DFT results

| Formula | Symmetry | System | Theory | Remark | Result |
|---|---|---|---|---|---|
| IrCo₂(0 0 1) surface | No. 12 | 11.6 Å slab | GAM | - | D(E) averaged from about 0.2 eV below to about 0.2 eV above E_F 1.097 states/eV per atom; electron spin polarization in an energy window around E_F -58.73 %; highest spin moment of any atom 1.996 Bohr magnetons |
| ZrPd6Bi | P4/mmm | neutral Pd-on-Bi antisite, 32-atom cell | r2SCAN+SOC | - | D(E) averaged from about 0.4 eV below to about 0.4 eV above E_F 0.414 states/eV per atom |
| TiCo₂NiSi₂(0 1 0) surface | No. 11 | 7.3 Å slab | HSE06 | - | calculated E_g 0.0 eV |
| Hf₈Al(0 0 1) surface | No. 139 | 4.3 Å slab | r2SCAN | - | nearest-neighbor distance averaged over all atoms 2.863 angstrom; slab thickness between the outermost nuclei 2.032 angstrom; separation of the closest pair of atoms 2.814 angstrom |
| CsGaBiH | P3m1 | neutral Ga vacancy, 36-atom cell, from the pure elements | HSE06 | doubtful: it includes the strain energy of another functional's geometry | formation enthalpy 1.7 eV |
| CaFeIrP₂(1 0 0) surface | No. 119 | 5.8 Å slab | PBEsol | doubtful: the cells may differ in a second way, such as a distortion that only some of them made, so their differences needn't come from the stated change | surface energy per unit area 1.7 J/m² |
| SrAu₂Zn₂ | No. 139 | Cd at the Zn position (CdZn), 10% Cd-doped | PBEsol+SOC | - | D(E) averaged from about 0.4 eV below to about 0.4 eV above E_F 0.409 states/eV per atom |
| LuCu₂Si₂ | No. 139 | neutral Si vacancy (VSi), relative to the pure elements, supercell of 25 atoms | HSE06 | doubtful: it includes the strain energy of another functional's geometry | formation enthalpy 1.9 eV |
| BaNiF₄(0 1 0) surface | No. 36 | 14.4 Å slab | PBEsol | - | ionization potential (IP) 5.6 eV |
| 4H-SiC | P63mc | Fe substituting for Si (site 2 of 2), 1 in 16 | MACE-MPA-0 (machine-learned potential) | - | substitution energy 2.8 eV |
| Co₂IrCu₃Al₃ | No. 42 | - | MS1 | doubtful: it includes the strain energy of another functional's geometry | mixing energy relative to CoCuAl and IrCuAl in the I4mm structure -6.693 meV/atom |
| Ti2NbZn | I4/mmm | (100) surface, 5.9 Å film | HSE06 | doubtful: it includes the strain energy of another functional's geometry | surface energy per unit area 2.0 J/m² |
| Pt₂Ni₃B₂(1 1 0) surface | No. 12 | 8.4 Å slab | OFR2 | - | electron work function 5.2 eV |
| Ti2ZnSn | P4/mmm | Al substituting for Sn, 1 in 8 | r2SCAN | - | D(E) averaged from about 0.4 eV below to about 0.4 eV above E_F 0.721 states/eV per atom |
| CN | No. 58 | Se at the N position (SeN), on 1 of 32 sublattice sites | HSE06 | - | substitution energy 9.5 eV |
| Rb₂TiCl₄Br₂(1 0 0) surface | No. 139 | 14.3 Å slab | r2SCAN | - | surface energy per unit area 0.1 J/m² |